First-principles data

CaPt4O8 (R-3m) by DFT-LDA => density of states within about 0.4 eV of the Fermi level 0.661 states/eV per atom
Au8Zn2Mg (C2/m) by hybrid DFT (HSE06) => density of states within about 0.4 eV of the Fermi level 0.215 states/eV per atom
WTa3Se8 (P-6m2) by vdW-DF2 => density of states within about 0.4 eV of the Fermi level 0.572 states/eV per atom
Nb2Co2GeTi (Pmc21) by SG4 (remark: doubtful: the average over energy may be far from the value at the Fermi level itself, and can even change the other way) => density of states within about 0.4 eV of the Fermi level 0.831 states/eV per atom
Ti6PdSn (P-3) by BEEF-vdW => density of states within about 0.4 eV of the Fermi level 1.236 states/eV per atom
Mo6Co7 μ phase, +2.4% uniaxial deformation along [0001], cell otherwise fixed by DFT (PBEsol) => density of states within about 0.4 eV of the Fermi level 1.238 states/eV per atom, spin polarisation near the Fermi level -5.09 %, largest spin moment on one atom 0.994 μB, energy relative to the unstrained cell 10.93 meV/atom, uniaxial stress, positive in tension 11.91 GPa
TaNb3As4 (P21/m), pressure: 3 GPa by WC => density of states within about 0.4 eV of the Fermi level 0.627 states/eV per atom
Y6As2SbBi3 (C2/m), -4.5% uniaxial strain along [100] by rev-vdW-DF2 => density of states within about 0.4 eV of the Fermi level 0.176 states/eV per atom
B3Al5As3Bi5 (R3m), lattice parameters set to B3Al5As3Sb5 values by DFT (r2SCAN) => density of states within about 0.4 eV of the Fermi level 0.104 states/eV per atom
Ru2Ni3PtAl6 (P4/mmm) by PBEsol+SOC => density of states within about 0.4 eV of the Fermi level 0.390 states/eV per atom
Zr2PdAuGa2 (P-3m1), P-3m1 order with 25% unlike pairs by DFT (PBEsol) => density of states within about 0.4 eV of the Fermi level 0.552 states/eV per atom
Cd2FeO3Cl (P4/nmm) by r2SCAN+D3(BJ) => density of states within about 0.4 eV of the Fermi level 0.144 states/eV per atom, spin polarisation near the Fermi level -41.60 %, largest spin moment on one atom 3.941 μB